First-principles data

Within r2SCAN, Hf3InN (Pm-3m) is found to have a magnetic moment of 0.00 μB per atom.

Within r2SCAN+U, hexagonal BLiMnO3 is found to have a magnetic moment of 0.00 μB per atom.

Fe2MoO4 (Cm) was studied in r2SCAN, where its magnetic moment equals 0.00 μB per atom. In experiments on Fe2MoO4 (inverse spinel, Fd-3m), the saturation moment per atom is 0.0257 μB (0 K).

Ag13Au3 (Amm2) was studied in r2SCAN, where its magnetic moment equals 0.00 μB per atom.

NSnZr2 (P63/mmc) was studied in r2SCAN, where its magnetic moment equals 0.00 μB per atom.

BaIn3Zn (I4mm) was studied in r2SCAN, where its magnetic moment equals 0.00 μB per atom.

Within HSE06, O5SiY2 (C2/c) is found to have a magnetic moment of 0.00 μB per atom.

Ir2La2Ni (Immm) was studied in r2SCAN, where its magnetic moment equals 0.00 μB per atom.